First-principles data

With TASK, we obtain for substitutional Mg on an Ga site near the amorphous SiO$_2$/amorphous InGaZnO$_4$ interface (2.7 Å into the amorphous InGaZnO4 from interface 1) (remark: one site in one model; a metastable level in HSE06; the glass itself may hold the carrier; involves a charge at which the stack's own anions bond to each other; the same calculation in HSE06 missed its lab check) a transition level above valence band of amorphous InGaZnO4 (+1/0) of 0.25 eV.